r2SCAN+rVV10 gives SrBiAuSe3 [P21/m] an average QTAIM charge of Sr of 1.50 e, an average QTAIM charge of Bi of 1.13 e, an average QTAIM charge of Au of -0.07 e and an average QTAIM charge of Se of -0.86 e.
DFT-r2SCAN gives ScCo2 [P63/mmc] an average QTAIM charge of Sc of 1.47 e and an average QTAIM charge of Co of -0.74 e.
r2SCAN+rVV10 predicts that Y2I2Cl [C2/m] has an average QTAIM charge of Y of 1.14 e, an average QTAIM charge of I of -0.73 e and an average QTAIM charge of Cl of -0.82 e.
DFT-r2SCAN predicts that Ta2VC2 [R-3m] has an average QTAIM charge of Ta of 1.06 e, an average QTAIM charge of V of 1.55 e and an average QTAIM charge of C of -1.83 e.
DFT-r2SCAN predicts that TaW3 [Immm] has an average QTAIM charge of Ta of 0.79 e and an average QTAIM charge of W of -0.26 e.
r2SCAN+rVV10 predicts that Rb2(OH)I [P21/m] has an average QTAIM charge of Rb of 0.83 e, an average QTAIM charge of O of -1.34 e, an average QTAIM charge of H of 0.49 e and an average QTAIM charge of I of -0.80 e.
DFT-r2SCAN gives Ca2Ni4ZnAs3 [P-4m2] an average QTAIM charge of Ca of 1.40 e, an average QTAIM charge of Ni of -0.20 e, an average QTAIM charge of Zn of 0.14 e and an average QTAIM charge of As of -0.71 e.
r2SCAN+rVV10 gives Ba4RhI4 [C2/m] an average QTAIM charge of Ba of 1.27 e, an average QTAIM charge of Rh of -1.91 e and an average QTAIM charge of I of -0.79 e.
DFT-r2SCAN predicts that YPd4In6 [I-42m] has an average QTAIM charge of Y of 1.71 e, an average QTAIM charge of Pd of -0.91 e and an average QTAIM charge of In of 0.32 e.
r2SCAN+rVV10 gives K2Ce2VS6 [C2/m] an average QTAIM charge of K of 0.82 e, an average QTAIM charge of Ce of 1.94 e, an average QTAIM charge of V of 1.47 e and an average QTAIM charge of S of -1.17 e.
DFT-r2SCAN gives BaPd2Ge2 [I4/mmm] an average QTAIM charge of Ba of 1.33 e, an average QTAIM charge of Pd of -0.56 e and an average QTAIM charge of Ge of -0.10 e.
r2SCAN+rVV10 gives Ba2SrPt [Cmmm] an average QTAIM charge of Ba of 0.80 e, an average QTAIM charge of Sr of 0.52 e and an average QTAIM charge of Pt of -2.12 e.